Calculated properties

Formula & Space group & System & Theory & Remark & Result \\
\hline
gas-phase reaction Mo(NEt2)4 → Mo(NHEt)(NEt2)3 + C2H4 & - & - & ωB97M-V//PBE0-D3(BJ) & not checked against measurements & enthalpy of activation at 298 K (one step) 275.1 kJ mol⁻¹; Δ‡G (one step, 298 K, 1 bar) 274 kJ mol⁻¹; Δ‡G (one step, 500 K, 1 bar) 272 kJ mol⁻¹; Δ‡G (one step, 700 K, 1 bar) 270 kJ mol⁻¹ \\
AlH_ads on cobalt (0001) & - & - & rev-vdW-DF2 & - & net Bader charge of the adsorbate 0.94 e; adsorption-induced work function shift Δφ for a surface area of 0.85 nm² per adsorbate -0.08 eV; highest unscaled harmonic adsorbate frequency ω$_{max}$ 1867 cm⁻¹ \\
amorphous InGaZnO4 (cooled at 3 K/ps) & - & H atom (of a hydroxyl; nearest O at 1.001 and 1.71 Å; its O has Zn at 2.00 Å (which has 5 O), Zn at 2.05 Å (4 O), In at 2.21 Å (5 O)) at interstitial H (charge +1; as a hydroxyl; nearest metals Zn at 2.4 Å, Zn at 2.4 Å, In at 2.5 Å, Ga at 2.6 Å and Ga at 2.9 Å) & HSE06 on r²SCAN geometries & such values missed their lab check, which had only other elements; a learned potential made the glass; includes a lasting rearrangement of the glass & ²H NMR quadrupolar coupling parameter C_Q 0.190 MHz; EFG asymmetry parameter η 0.08 \\
Mo & Im$\bar{3}$m, No. 229 & N atoms randomly occupying interstitial sites, 6.0 defects per 100 lattice sites & PBEsol & - & closest N···N contact 2.78 Å; d$_{min}$(N–Mo) 1.92 Å; closest Mo···Mo contact 2.45 Å \\
amorphous hydrogenated silicon carbonitride (a-SiCN:H) containing 21 at.% hydrogen (Si$_{46}$N$_{32}$C$_{26}$H$_{28}$ model) & - & one CH4 molecule, migration bottleneck of one amorphous cell, 7 Si, 2 C and 5 N in the ring, nearest atom of the unperturbed glass 0.42 Å from the centre, shortest contact H···Si = 1.86 Å & PBE0-D3(BJ) on r²SCAN+rVV10 geometries & not checked against measurements; the glass is a bond-switching model; bonds of the glass change; for the intact gas, which may also react with the glass & permeation barrier (highest point on the lowest-barrier path through the glass, relative to the free gas) 6.26 eV; migration energy E$_{m}$ (deepest site to the peak of the lowest-barrier path across the glass) 6.46 eV \\
reaction RuCp2* → Ru(cyclo[CCHCHCHCH])(Cp)* + H* on Ru(0001) precovered with 1.3 (Cp) per nm² & - & slab cell with a surface area of 1.59 nm² & harmonic transition-state theory on r²SCAN+rVV10//rev-vdW-DF2 & the same calculation in rev-vdW-DF2 missed its lab check on clean surfaces' barriers; any barrier to entering the layer is left out; may be too fast, as any rise to the separated fragments isn't counted & log10 γ (reaction probability per gas-phase collision with the surface, no blocking by the layer, 300 °C) 0.0 \\
wurtzite GaN & P63mc & Pb on Ga's site, charge +1, no free-carrier scattering, 1e20 defects/cm³, averaged over directions & HSE06 (partly with r²SCAN force constants) + T-matrix and Boltzmann transport & the same calculation in r2SCAN missed its lab check on dopants that give free carriers; the defect's scattering is probably a little low; from a small supercell, whose images affect the defect strongly & lattice thermal conductivity (T = 300 K, boundary mean free path Λ$_{b}$ = 20 nm) 16.8 W/mK; lattice thermal conductivity (T = 300 K, boundary mean free path Λ$_{b}$ = 100 nm) 35.7 W/mK; lattice thermal conductivity (T = 300 K, boundary mean free path Λ$_{b}$ = 1000 nm) 60.0 W/mK \\
B + Ca system (two neutral atoms in free space) & - & μ < 0 if Ca is δ−, lowest-energy electronic solution found & scalar-relativistic r²SCAN & - & net electric dipole at a pair distance of 0.1 Å 1.93 D; net electric dipole at a pair distance of 0.125 Å 1.69 D; net electric dipole at a pair distance of 0.15 Å 1.43 D; net electric dipole at a pair distance of 0.2 Å 1.05 D; net electric dipole at a pair distance of 0.25 Å 0.86 D; net electric dipole at a pair distance of 0.3 Å 0.67 D \\
free-standing HfO$_{2}$ slab (parent phase: non-polar orthorhombic Pbcn, orientation: (111), cation layers: 5) & - & indexing cell 4.9 × 5.7 × 5.2 Å, biaxial strain: -1.5%, adsorbates: none & one-shot HSE06 on r²SCAN+rVV10 orbitals and geometries & not checked against measurements; the film left that phase as it relaxed, and what it became depends on the search; the k-mesh can miss a band edge & ionisation potential averaged over the two faces 8.10 eV; electron affinity averaged over both surfaces 2.32 eV; computed electronic band gap (counting any surface states) 5.77 eV \\
Cl⁻ formation from gaseous MgCl(NH$_{2}$) by electron-induced ion-pair dissociation, leaving Mg(NH$_{2}$)⁺ & - & - & ωB97M-V//ωB97X-D3(BJ) & not checked against measurements & thermodynamic energy threshold E$_{thr}$ at 0 K 8.34 eV \\
bare RuAl (110) substrate & - & surface Ru atom (bonded to 6 Al and 4 Ru, and to Cl and Mo of the adsorbate; 0.3 Å above the adsorbate-free surface's top heavy atom) beside reacted MoO2Cl2 (split into Cl2MoO (on Al and Ru) and O (on Al and Ru)), at a coverage of 1.00/nm² & RPBE ΔSCF on r²SCAN+rVV10 geometries & its lab check passed, but had no case like this; its calibration, in a metal, may not carry over; other products may be lower & ruthenium 3d5/2 electron binding energy below the Fermi level after calibration against a single experimental peak 279.17 eV \\
α-quartz SiO2 & P3221 & Ge on Si's site next to a vacancy of O, charge -1, spin 1/2, about C1 symmetry, nucleus: O with 2 Si at 1.60 to 1.66 Å, 3.45 Å from the atom with the most spin & r²SCAN on HSE06 geometries & a lower, rearranged state exists; in a test radical the isotropic part was over 25% off the all-electron value & ¹⁷O hyperfine coupling (A$_{xx}$ + A$_{yy}$ + A$_{zz}$)/3 -32.8 MHz; A$_{dip}$(¹⁷O) (A∥ = A$_{iso}$ + 2A_dip) -2.01 MHz \\